Computed values

Q: What does r2SCAN+rVV10 give for a HfSi(110)/HgPo(110) junction (remark: the work of separation and contact potential missed their lab checks)?
A: The contact potential is -0.57 eV.